optB88-vdW+U gives Ba2CoO2Se2Zn (P3m1) (with the lattice vectors of Sr2CoZnO2Se2) a magnetization M of 0.38 Bohr magnetons per atom.

HSE06 hybrid DFT predicts that AlIrNiTi (F-43m) (pressurized to 8 GPa) (remark: without LO-TO splitting) has a top zone-centre optical mode of 341 cm^-1.

r2SCAN meta-GGA predicts that B3Al2As4Sb (R3m) has a heat of formation of -0.05 eV per atom.

PET-MAD-S 1.6 (machine-learned potential) gives AsPd5Sn (P4/mmm) a heat of formation of -0.49 eV per atom.